DFT results

amorphous SiO$_2$ surface with an OH density of 4.1 nm⁻², (cyclopentadienyl)tris(dimethylamido)hafnium adsorbed on a full inhibitor layer of benzotriazole (bound by benzotriazole + OH* → C6H4N3* + H2O; 2.1 per nm²), 1.45 nm² of surface per supercell
functional: transition-state theory on ωB97M-V//r2SCAN+rVV10
remark: not checked against measurements; one patch of a glass that a learned potential made; the slab has a lower form; with estimated vibrations
activation energy for molecular desorption from the Arrhenius equation at 250 °C: 1.02 eV
lg(k$_{des}$/s⁻¹), molecular desorption, T = 150 °C: 6.9
lg(k$_{des}$/s⁻¹), molecular desorption, T = 250 °C: 9.3
lg(k$_{des}$/s⁻¹), molecular desorption, T = 350 °C: 10.8